First-principles data

Within r2SCAN, an H atom (neighbours In at 1.90 Å (which has 5 O), In at 2.00 Å (5 O); nearest O at 2.51 and 2.57 Å) at interstitial H (charge -1; as H on metal; nearest metals In at 1.9 Å, In at 2.0 Å, Zn at 2.7 Å, Ga at 2.9 Å and In at 3.4 Å) in amorphous In-Ga-Zn oxide (In:Ga:Zn = 3:1:1) (remark: such values missed their lab check, which had only other elements; a learned potential made the glass; usually not the lowest form at this charge) is found to have a ²H NMR quadrupolar coupling parameter C_Q of 0.036 MHz and an electric-field-gradient (EFG) asymmetry η of 0.65.
An H atom (neighbours Ga at 1.59 Å (which has 5 O); nearest O at 2.65 and 2.70 Å) at interstitial H (charge -1; as H on metal; nearest metals Ga at 1.6 Å, Ga at 2.9 Å, In at 3.0 Å, Zn at 3.5 Å and Ga at 3.5 Å) in amorphous oxide with a metal composition of In:Ga:Zn = 3:2:1 was studied in r2SCAN (remark: such values missed their lab check, which had only other elements; a learned potential made the glass; usually not the lowest form at this charge), where its ²H NMR quadrupolar coupling parameter C_Q equals 0.067 MHz and its electric-field-gradient (EFG) asymmetry η equals 0.04.
An H atom (neighbours Zn at 1.86 Å (which has 3 O), Zn at 1.90 Å (4 O), In at 1.90 Å (4 O); nearest O at 2.46 and 2.65 Å) at an O vacancy holding one H (charge +1; as H on metal; the missing O was bonded to 2 In and 2 Zn; nearest metals In at 1.9 Å, Zn at 2.0 Å, Zn at 2.2 Å, In at 3.0 Å and Ga at 3.0 Å) in amorphous oxide with a metal composition of In:Ga:Zn = 1:1:4 was studied in HSE06 on r2SCAN geometries (remark: such values missed their lab check, which had only other elements; a learned potential made the glass; the sign means little, as η is near 1), where its ²H NMR quadrupolar coupling parameter C_Q equals 0.041 MHz and its electric-field-gradient (EFG) asymmetry η equals 0.98.
Within HSE06 on r2SCAN geometries, an H atom (neighbours Zn at 1.62 Å (which has 3 O), In at 1.86 Å (4 O); nearest O at 2.46 and 2.50 Å; H at 2.20 Å) at an O vacancy holding two H (charge 0; as two H on metals; the missing O was bonded to 3 In and 1 Zn; nearest metals Zn at 1.9 Å, In at 2.1 Å, In at 2.2 Å, In at 2.8 Å and In at 3.0 Å) in a-In-Zn-O (cation ratio In:Zn = 1:1) (remark: such values missed their lab check, which had only other elements; a learned potential made the glass) is found to have a ²H NMR quadrupolar coupling parameter C_Q of 0.075 MHz and an electric-field-gradient (EFG) asymmetry η of 0.32.
Within r2SCAN, an H atom (neighbours Zn at 1.62 Å (which has 3 O), Zn at 1.68 Å (3 O); nearest O at 2.57 and 2.81 Å) at an O vacancy holding one H (charge +1; as H on metal; the missing O was bonded to 1 Ga and 2 Zn; nearest metals Zn at 1.7 Å, Zn at 1.8 Å, Ga at 2.9 Å, Zn at 3.0 Å and Zn at 3.5 Å) in a-Ga-Zn-O (cation ratio Ga:Zn = 1:5) (remark: such values missed their lab check, which had only other elements; a learned potential made the glass) is found to have a ²H NMR quadrupolar coupling parameter C_Q of 0.091 MHz and an electric-field-gradient (EFG) asymmetry η of 0.09.
An H atom (neighbours In at 1.83 Å (which has 4 O); nearest O at 2.63 and 2.74 Å) at an O vacancy with one H 2.5 Å away (charge -1; as H on metal; the missing O was bonded to 3 In and 1 Zn; the metals nearest to the vacant site are In at 1.6 Å, In at 1.8 Å, Zn at 2.7 Å, In at 2.7 Å and In at 3.3 Å) in amorphous oxide with a metal composition of In:Ga:Zn = 5:1:3 was studied in r2SCAN (remark: such values missed their lab check, which had only other elements; a learned potential made the glass; metals trap two of the electrons, and in HSE06 such forms are almost never as stable as charge +1), where its ²H NMR quadrupolar coupling parameter C_Q equals 0.041 MHz and its electric-field-gradient (EFG) asymmetry η equals 0.20.
Within r2SCAN, an H atom (of a hydroxyl; nearest O at 0.976 and 1.94 Å; its O has Zn at 2.06 Å (which has 4 O), Zn at 2.14 Å (5 O), Zn at 2.15 Å (4 O)) at interstitial H (charge -1; as a hydroxyl; nearest metals Zn at 2.4 Å, Zn at 2.5 Å, Zn at 2.7 Å, Zn at 2.8 Å and In at 2.8 Å) in a-In-Zn-O (cation ratio In:Zn = 1:5) (remark: such values missed their lab check, which had only other elements; a learned potential made the glass; it may ionize in a larger cell; metals trap two of the electrons, and in HSE06 such forms are almost never as stable as charge +1; includes a lasting rearrangement of the glass) is found to have a ²H NMR quadrupolar coupling parameter C_Q of 0.259 MHz and an electric-field-gradient (EFG) asymmetry η of 0.03.
Within r2SCAN, an H atom (of a hydroxyl; nearest O at 0.976 and 1.81 Å; its O has Zn at 1.93 Å (which has 4 O), Zn at 2.08 Å (5 O), Zn at 2.14 Å (5 O)) at interstitial H (charge -1; as a hydroxyl; nearest metals Zn at 2.3 Å, Zn at 2.4 Å, Zn at 2.5 Å, Zn at 2.6 Å and In at 2.8 Å) in amorphous In-Ga-Zn oxide (In:Ga:Zn = 2:1:3) (remark: such values missed their lab check, which had only other elements; a learned potential made the glass; metals trap two of the electrons, and in HSE06 such forms are almost never as stable as charge +1; includes a lasting rearrangement of the glass) is found to have a ²H NMR quadrupolar coupling parameter C_Q of 0.256 MHz and an electric-field-gradient (EFG) asymmetry η of 0.06.
An H atom (of a hydroxyl; nearest O at 0.974 and 2.60 Å; its O has Ga at 2.08 Å (which has 5 O), Ga at 2.12 Å (5 O), In at 2.28 Å (3 O)) at interstitial H (charge -1; as a hydroxyl; nearest metals Ga at 2.4 Å, Ga at 2.5 Å, In at 2.5 Å, Ga at 3.3 Å and Ga at 3.5 Å) in amorphous oxide with a metal composition of In:Ga:Zn = 1:4:1 was studied in HSE06 on r2SCAN geometries (remark: such values missed their lab check, which had only other elements; a learned potential made the glass; the structure isn't a minimum in HSE06; metals trap two of the electrons, and in HSE06 such forms are almost never as stable as charge +1; includes a lasting rearrangement of the glass), where its ²H NMR quadrupolar coupling parameter C_Q equals 0.282 MHz and its electric-field-gradient (EFG) asymmetry η equals 0.04.
An H atom (neighbours Ga at 1.54 Å (which has 3 O); nearest O at 2.33 and 2.42 Å) at an O vacancy with one H 2.8 Å away (charge -1; as H on metal; the missing O was bonded to 3 Ga; the metals nearest to the vacant site are Ga at 1.5 Å, Ga at 1.6 Å, Ga at 2.3 Å, Ga at 2.9 Å and Ga at 3.1 Å) in a-Ga-Zn-O (cation ratio Ga:Zn = 5:1) was studied in HSE06 on r2SCAN geometries (remark: such values missed their lab check, which had only other elements; a learned potential made the glass; metals trap two of the electrons), where its ²H NMR quadrupolar coupling parameter C_Q equals 0.082 MHz and its electric-field-gradient (EFG) asymmetry η equals 0.05.
An H atom (of a hydroxyl; nearest O at 0.970 and 2.73 Å; its O has Ga at 1.90 Å (which has 4 O), In at 2.25 Å (6 O), Zn at 2.25 Å (5 O)) at an O vacancy holding two H (charge +2; as one H on metal and a hydroxyl; the missing O was bonded to 1 In, 2 Ga and 1 Zn; nearest metals Ga at 1.8 Å, Ga at 2.3 Å, In at 2.4 Å, Zn at 2.8 Å and Ga at 3.4 Å) in amorphous In-Ga-Zn oxide (In:Ga:Zn = 2:3:1) was studied in LAK on r2SCAN geometries (remark: such values missed their lab check, which had only other elements; a learned potential made the glass), where its ²H NMR quadrupolar coupling parameter C_Q equals 0.290 MHz and its electric-field-gradient (EFG) asymmetry η equals 0.02.
An H atom (of a hydroxyl; nearest O at 1.015 and 1.54 Å; its O has Ga at 1.95 Å (which has 3 O), In at 2.16 Å (5 O)) at interstitial H (charge -1; as a hydroxyl; nearest metals Ga at 2.3 Å, In at 2.4 Å, Ga at 2.6 Å, In at 2.6 Å and In at 3.4 Å) in a-In-Ga-O (cation ratio In:Ga = 3:1) was studied in r2SCAN (remark: such values missed their lab check, which had only other elements; a learned potential made the glass; it may ionize in a larger cell; metals trap two of the electrons, and in HSE06 such forms are almost never as stable as charge +1), where its ²H NMR quadrupolar coupling parameter C_Q equals 0.156 MHz and its electric-field-gradient (EFG) asymmetry η equals 0.15.
Within HSE06 on r2SCAN geometries, an H atom (neighbours Ga at 1.74 Å (which has 4 O), In at 1.99 Å (5 O); nearest O at 2.48 and 2.48 Å) at an O vacancy holding two H (charge 0; as two H on metals; the missing O was bonded to 1 In and 2 Ga; nearest metals Ga at 2.0 Å, In at 2.0 Å, Ga at 2.4 Å, Ga at 3.0 Å and Ga at 3.2 Å) in a-In-Ga-O (cation ratio In:Ga = 1:5) (remark: such values missed their lab check, which had only other elements; a learned potential made the glass) is found to have a ²H NMR quadrupolar coupling parameter C_Q of 0.040 MHz and an electric-field-gradient (EFG) asymmetry η of 0.84.
An H atom (neighbours In at 1.84 Å (which has 4 O), In at 1.85 Å (4 O); nearest O at 2.55 and 2.58 Å) at an O vacancy holding two H (charge 0; as two H on metals; the missing O was bonded to 3 In and 1 Zn; nearest metals In at 2.0 Å, In at 2.1 Å, In at 2.4 Å, Zn at 2.7 Å and In at 3.3 Å) in a-In-Zn-O (cation ratio In:Zn = 2:1) was studied in HSE06 on r2SCAN geometries (remark: such values missed their lab check, which had only other elements; a learned potential made the glass), where its ²H NMR quadrupolar coupling parameter C_Q equals 0.073 MHz and its electric-field-gradient (EFG) asymmetry η equals 0.10.
Within LAK on r2SCAN geometries, an H atom (of a hydroxyl; nearest O at 0.984 and 1.76 Å; its O has Zn at 1.97 Å (which has 4 O), Zn at 2.06 Å (4 O), Ga at 2.10 Å (5 O)) at interstitial H (charge +1; as a hydroxyl; nearest metals Zn at 2.3 Å, Zn at 2.5 Å, Ga at 2.7 Å, Ga at 3.0 Å and In at 3.0 Å) in a-InGaZnO$_4$ model prepared by cooling at 270 K/ps (remark: such values missed their lab check, which had only other elements; a learned potential made the glass) is found to have a ²H NMR quadrupolar coupling parameter C_Q of 0.235 MHz and an electric-field-gradient (EFG) asymmetry η of 0.06.
Within HSE06 on r2SCAN geometries, an H atom (neighbours Ga at 1.63 Å (which has 3 O), In at 2.33 Å (5 O); nearest O at 2.79 and 2.96 Å) at an O vacancy holding one H (charge +1; as H on metal; the missing O was bonded to 2 In and 1 Ga; nearest metals Ga at 2.0 Å, In at 2.3 Å, In at 2.7 Å, Zn at 3.7 Å and Ga at 3.8 Å) in amorphous oxide with a metal composition of In:Ga:Zn = 10:1:1 (remark: such values missed their lab check, which had only other elements; a learned potential made the glass) is found to have a ²H NMR quadrupolar coupling parameter C_Q of 0.062 MHz and an electric-field-gradient (EFG) asymmetry η of 0.18.